MgCd<sub>2</sub>S<sub>2</sub>Se (No. 44) by DD-r2SCANH → computed direct gap E<sub>g</sub>,dir 3.072 eV
BeZn<sub>2</sub>Te<sub>3</sub> (No. 156), under 1.5 GPa by TM → computed direct gap E<sub>g</sub>,dir 2.203 eV
BaSrMgB2S6 (Cm), -2% biaxial strain in the (100) plane by r2SCANh → computed direct gap E<sub>g</sub>,dir 2.621 eV
NaHTe (No. 11) by HSE06 → computed direct gap E<sub>g</sub>,dir 3.012 eV